Calculated properties

LuNiGe (lutetium nickel germanide) in Pnma, orthorhombic, r2SCAN-optimized geometry with lattice parameters b < a < c; DFT (r2SCAN); ballistic conductance per area (across the (001) plane): 0.350 ×10¹⁵ S/m²; ballistic conductance per area (across the (100) plane): 0.426 ×10¹⁵ S/m²; ballistic conductance per area (across the (010) plane): 0.610 ×10¹⁵ S/m²; ballistic conductance per area (across the (110) plane): 0.556 ×10¹⁵ S/m²; ballistic conductance per area (across the (101) plane): 0.396 ×10¹⁵ S/m²; ballistic conductance per area (across the (011) plane): 0.562 ×10¹⁵ S/m²
fluorite-type PtAl₂ in Fm3̄m, cubic; hybrid DFT (HSE06) (remark: not checked against measurements); ballistic conductance per area (across the (001) plane): 0.932 ×10¹⁵ S/m²; ballistic conductance per area (across the (110) plane): 0.902 ×10¹⁵ S/m²; ballistic conductance per area (across the (111) plane): 0.935 ×10¹⁵ S/m²; ballistic conductance per area (mean over all planes): 0.922 ×10¹⁵ S/m²
B2 YMg in Pm-3m, r2SCAN structure; hybrid DFT (HSE06); ballistic conductance per area (across the (001) plane): 0.595 ×10¹⁵ S/m²; ballistic conductance per area (across the (110) plane): 0.633 ×10¹⁵ S/m²; ballistic conductance per area (across the (111) plane): 0.604 ×10¹⁵ S/m²
YAu₂Si₂ (yttrium gold silicide) in I4/mmm, tetragonal, crystal structure from r2SCAN; LAK; ballistic conductance per area (across the (001) plane): 0.421 ×10¹⁵ S/m²; ballistic conductance per area (across the (100) plane): 0.415 ×10¹⁵ S/m²; ballistic conductance per area (across the (110) plane): 0.406 ×10¹⁵ S/m²; ballistic conductance per area (across the (101) plane): 0.425 ×10¹⁵ S/m²; ballistic conductance per area (across the (111) plane): 0.413 ×10¹⁵ S/m²